Simulation summary

## Hf1 N1 Sc1 (P-6m2, #187)
r²SCAN results
ΔH$_{f}$: -1.36 eV/atom

## Cd1 Cu2 Pb1 S2 Se2 (Fmm2, #42)
PET-OMat-S (machine-learned potential) results
ΔH$_{f}$: -0.31 eV/atom

## O1 P2 S2 (Cmc2$_{1}$, #36)
r2SCAN+D3(BJ) results
ΔH$_{f}$: -0.50 eV/atom

## Al1 Au4 Mg3 (P4/mmm, #123)
PET-OMat-S (machine-learned potential) results
ΔH$_{f}$: -0.55 eV/atom

## BaIrNiCu (R3m)
MACE-MPA-0 (machine-learned potential) results
ΔH$_{f}$: -0.09 eV/atom

## cubic perovskite BaNbO$_{3}$ (Pm-3m, #221)
TM results
remark: doubtful: it includes the strain energy of another functional's geometry
ΔH$_{f}$: -3.01 eV/atom

## ordered Mg$_{0.25}$Zn$_{0.75}$Se$_{0.5}$S$_{0.25}$Te$_{0.25}$ (Pm, #6)
rMS-RPBEl results
ΔH$_{f}$: -0.73 eV/atom

## ordered Sr$_{0.5}$Ba$_{0.5}$CuAs (P-3m1, #164)
r²SCAN results
ΔH$_{f}$: -0.93 eV/atom

## Al2 Ni3 Ti2 Zn1 (P-4m2, #115)
LDA results
ΔH$_{f}$: -0.57 eV/atom

## HfPb2GeO8 (Imm2)
PBEsol results
ΔH$_{f}$: -1.68 eV/atom

## Hf1 Mg1 Ni1 Zn1 (F-43m, #216)
PBEsol results
ΔH$_{f}$: -0.25 eV/atom

## S6 Sn1 Ti1 Zr1 (P3m1, #156)
PET-OMAD-S+D3(BJ) (machine-learned potential) results
ΔH$_{f}$: -1.23 eV/atom

## Ag1 Fr1 Hg1 S2 (I-4m2, #119)
PBEsol results
ΔH$_{f}$: -0.48 eV/atom

## S3 Se1 Sn1 Sr2 (Ama2, #40)
HSE06 results
ΔH$_{f}$: -1.50 eV/atom

## Al1 Au1 O2 (Pna2$_{1}$, #33)
PBEsol results
ΔH$_{f}$: -1.68 eV/atom

## kesterite Ag2GeS4Zn
r2SCAN+SOC results
remark: doubtful: it includes the strain energy of another functional's geometry
ΔH$_{f}$: -0.50 eV/atom
measured: Ag2GeS4Zn (phase not stated): formation enthalpy -449.2 kJ/mol (298 K)